Q: What does r2SCAN+rVV10 give for trigonal RhLiK$_{2}$Br$_{6}$ [P-3m1]?
A: The m$_{n}$* parallel to the (001) plane is 0.74 m_0 and the effective mass of electrons along the crystallographic c axis is 10 m_0.

Q: What does r²SCAN give for LaRhIn2 [Cmcm]?
A: The R(450 nm) is 51 %, the R(550 nm) is 51 %, the R(633 nm) is 51 % and the R(650 nm) is 51 %.